DFT results

[optB88-vdW//rev-vdW-DF2] SiCl(CH3)2/Co(0001) (remark: the same calculation in rev-vdW-DF2 missed its lab check; some starts fell apart, so it may be short-lived): ΔEf [CH4(g)/SiH4(g)/HCl(g)/H2(g) reference] = -1.68 eV